First-principles data

gadolinium monosulfide (Fm-3m), +3% biaxial strain in the (11-20) plane by SevenNet-0 (machine-learned potential) -> strain energy Es 15.01 meV atom⁻¹, half-trace of the in-plane stress tensor (compression negative) 3.631 GPa
Al2SeS (P-6m2), +2.25% biaxial strain in the (0001) plane by PBE+D3(BJ) -> strain energy Es 8.478 meV atom⁻¹, half-trace of the in-plane stress tensor (compression negative) 2.590 GPa
ZB indium arsenide, +2% biaxial strain in the (110) plane by GGA-PBE -> strain energy Es 6.347 meV atom⁻¹, half-trace of the in-plane stress tensor (compression negative) 1.884 GPa
rock salt lead telluride (Fm-3m), +2.4% uniaxial strain along [001], other dimensions held by GGA-PBE -> strain energy Es 6.444 meV atom⁻¹, uniaxial stress σ (positive in tension) 2.262 GPa
hafnium tetrachloride (P2/c), -2% uniaxial strain along [001] by PBE+D3(BJ) -> strain energy Es 1.331 meV atom⁻¹, uniaxial stress σ (positive in tension) -0.705 GPa
SnSi2O6 (C2), +2.4% biaxial strain in the (100) plane, other dimensions held by rigid-ion Morse (force field) -> strain energy Es 2.625 meV atom⁻¹, half-trace of the in-plane stress tensor (compression negative) 1.141 GPa
SiO2 (C2221), -4.5% biaxial strain in the (100) plane by non-SCC DFTB (tight binding) -> strain energy Es 17.29 meV atom⁻¹, half-trace of the in-plane stress tensor (compression negative) -4.834 GPa
wurtzite LiF (P63mc), +2% biaxial strain in the (0001) plane, other dimensions held by PET-OMAD-S (machine-learned potential) -> strain energy Es 2.954 meV atom⁻¹, half-trace of the in-plane stress tensor (compression negative) 2.251 GPa
ordered Hf0.5Ti0.5O2 (I-4m2), +2.4% biaxial strain in the (001) plane, other dimensions held by PET-MAD-S 1.6 (machine-learned potential) -> strain energy Es 19.90 meV atom⁻¹, half-trace of the in-plane stress tensor (compression negative) 9.856 GPa
ordered CoGe0.5Si0.5 (P2_1), +1% biaxial strain in the (001) plane by PET-OMAD-S+D3(BJ) (machine-learned potential) -> strain energy Es 2.550 meV atom⁻¹, half-trace of the in-plane stress tensor (compression negative) 3.709 GPa
thallium indium disulfide-III, +2% biaxial strain in the (11-20) plane, other dimensions held by GGA-PBEsol -> strain energy Es 6.010 meV atom⁻¹, half-trace of the in-plane stress tensor (compression negative) 2.263 GPa
lanthanum scandate (P6_3/mmc), +2% uniaxial strain along [0001] by GGA-PBEsol -> strain energy Es 2.444 meV atom⁻¹, uniaxial stress σ (positive in tension) 2.785 GPa
SiGe (Pmma), -2.4% biaxial strain in the (100) plane by MACE-MPA-0 (machine-learned potential) -> strain energy Es 13.42 meV atom⁻¹, half-trace of the in-plane stress tensor (compression negative) -4.239 GPa
ordered Sn0.75Si0.25O2 (Cmmm), +2% biaxial strain in the (100) plane by MACE-MPA-0 (machine-learned potential) -> strain energy Es 12.15 meV atom⁻¹, half-trace of the in-plane stress tensor (compression negative) 8.308 GPa
ordered Ge0.2Si0.8 (Cm), -1% biaxial strain in the (100) plane by GFN1-xTB (tight binding) -> strain energy Es 2.284 meV atom⁻¹, half-trace of the in-plane stress tensor (compression negative) -1.642 GPa
ScZrGa2 (Pmmm), +2% biaxial strain in the (001) plane by MACE-MPA-0 (machine-learned potential) -> strain energy Es 7.965 meV atom⁻¹, half-trace of the in-plane stress tensor (compression negative) 3.362 GPa
Na6S5O (P31m), +3.6% biaxial strain in the (0001) plane by PET-OMAD-S (machine-learned potential) -> strain energy Es 10.16 meV atom⁻¹, half-trace of the in-plane stress tensor (compression negative) 2.067 GPa
Ti3HfCN3 (Amm2), +1.5% biaxial strain in the (100) plane by PET-OMat-S (machine-learned potential) -> strain energy Es 7.147 meV atom⁻¹, half-trace of the in-plane stress tensor (compression negative) 7.299 GPa
LaCrGe3 (P6_3/mmc), -1% biaxial strain in the (0001) plane by CHGNet 0.3.0 (machine-learned potential) -> strain energy Es 1.654 meV atom⁻¹, half-trace of the in-plane stress tensor (compression negative) -0.876 GPa
Ba2TiSnO6 (P4/mmm), -3% biaxial strain in the (001) plane by GGA-PBE (remark: doubtful) -> strain energy Es 25.84 meV atom⁻¹
19H-silicon carbide, -1.5% biaxial strain in the (0001) plane by PET-MAD-S 1.6+D3(BJ) (machine-learned potential) -> strain energy Es 8.269 meV atom⁻¹, half-trace of the in-plane stress tensor (compression negative) -8.877 GPa
GaAlNP (P3m1), -1% uniaxial strain along [11-20] by MACE-MPA-0+D3(BJ) (machine-learned potential) -> strain energy Es 0.507 meV atom⁻¹, uniaxial stress σ (positive in tension) -1.055 GPa
In4Ga2P3Sb3 (Cm), -1.6% biaxial strain in the (001) plane by DFT-LDA -> strain energy Es 4.349 meV atom⁻¹, half-trace of the in-plane stress tensor (compression negative) -1.627 GPa
sphalerite zinc selenide, +2% biaxial strain in the (111) plane by GGA-PBE -> strain energy Es 6.348 meV atom⁻¹, half-trace of the in-plane stress tensor (compression negative) 2.208 GPa
ZnGaAlO4 (Imma), +4.5% biaxial strain in the (100) plane by PET-OMat-S+D3(BJ) (machine-learned potential) -> strain energy Es 45.23 meV atom⁻¹, half-trace of the in-plane stress tensor (compression negative) 15.00 GPa
NaBa4Bi3O (I4/mcm), +3% uniaxial strain along [001] by GGA-PBEsol -> strain energy Es 3.733 meV atom⁻¹, uniaxial stress σ (positive in tension) 1.171 GPa
TiSiC2 (P3m1), -1% biaxial strain in the (0001) plane by DFT-LDA -> strain energy Es 2.899 meV atom⁻¹, half-trace of the in-plane stress tensor (compression negative) -4.132 GPa
Ag3AuCu2Sn2 (Amm2), -0.75% biaxial strain in the (001) plane by GGA-PBE (remark: doubtful) -> strain energy Es 0.409 meV atom⁻¹
ordered Hf0.5Zr0.5VSiGe (Pmm2), -0.75% uniaxial strain along [001] by GGA-PBEsol (remark: doubtful) -> strain energy Es 0.194 meV atom⁻¹
hexagonal lanthanum chloride, +3.6% biaxial strain in the (0001) plane, other dimensions held by GGA-PBE -> strain energy Es 10.50 meV atom⁻¹, half-trace of the in-plane stress tensor (compression negative) 1.683 GPa
BeLa3PS4 (P-43m), +2% biaxial strain in the (001) plane by GGA-PBEsol -> strain energy Es 5.530 meV atom⁻¹, half-trace of the in-plane stress tensor (compression negative) 1.802 GPa
TaWMo2P4 (Amm2), +1% biaxial strain in the (001) plane by PET-OMat-S (machine-learned potential) -> strain energy Es 4.186 meV atom⁻¹, half-trace of the in-plane stress tensor (compression negative) 4.355 GPa